{"formula": "CuAu-ordered CuAlSe2", "sg": "P-4m2", "case": "-0.8% uniaxial strain along [110]", "xc": "r2SCAN+D3(BJ)", "lowest optical phonon frequency at Γ (imaginary shown as negative) [cm-1]": 52.24}
{"formula": "MgLu2O4", "sg": "Fd-3m", "xc": "PBEsol", "calculated minimum direct energy gap [eV]": 3.486}